Simulation summary

Sc16O15(10-14) surface (R-3m, no. 166) was studied in r2SCAN meta-GGA, where its surface energy equals 1.11 J/m^2. K3Hg8In3(101) surface (Immm, no. 71) was studied in r2SCAN+rVV10, where its surface energy equals 0.48 J/m^2. Mn2Si(11-24) surface (P6_3/mmc, no. 194) was studied in r2SCAN meta-GGA (remark: perhaps lowered by a distortion), where its surface energy equals 1.65 J/m^2. Within r2SCAN+rVV10, LiPN2(101) surface (I-42d, no. 122) (remark: may be polar) is found to have a surface energy of 2.60 J/m^2.